Computed values

r²SCAN shifted to the HSE06 gap gives FeCa2SrH8 (P-3m1) an ordinary refractive index at 589 nm of 1.96 and a nc(589 nm) of 1.92. r²SCAN shifted to the HSE06 gap gives CeIrH4 (C2/c) a refractive index at 589 nm for light polarized at 32° to a of 2.78, a refractive index n for 589 nm light polarised nearly perpendicular to (010) of 2.81 and an index of refraction at 589 nm for light polarized 16° from the c-axis of 3.08. r²SCAN shifted to the HSE06 gap predicts that AgTlNa2F6 (R3) has an ordinary refractive index at 589 nm of 1.61 and a nc(589 nm) of 1.62. r²SCAN+rVV10 shifted to the HSE06 gap gives C4H3KN2O4 (C2/c) an index of refraction at 589 nm for light polarized 33° from the c-axis of 1.48, a refractive index at 589 nm for light polarized at 23° to a of 1.87 and a refractive index at 589 nm for light polarized along b of 1.96. r²SCAN+U+rVV10 shifted to the HSE06 gap gives VCrRbI6 (P312) an ordinary refractive index at 589 nm of 1.93 and a nc(589 nm) of 2.10. r²SCAN shifted to the HSE06 gap gives Na2MnTi2Se6 (C2/m) a refractive index at 589 nm for light polarized along b of 2.79, a refractive index at 589 nm for light polarized at 8° to a of 2.82 and a n(589 nm) nearly ⊥ ab of 2.92. r²SCAN shifted to the HSE06 gap predicts that Sr2AsN2 (C2/m) has a refractive index at 589 nm for light polarized along b of 2.25, an index of refraction at 589 nm for light polarized 10° from the c-axis of 3.10 and a n (λ = 589 nm, E nearly ⊥ bc) of 3.75. r²SCAN+rVV10 shifted to the HSE06 gap gives C15H12S8 (P21/c) a refractive index at 589 nm for light polarized along b of 1.87, a refractive index at 589 nm for light polarized at 32° to a of 2.18 and an index of refraction at 589 nm for light polarized 31° from the c-axis of 2.24.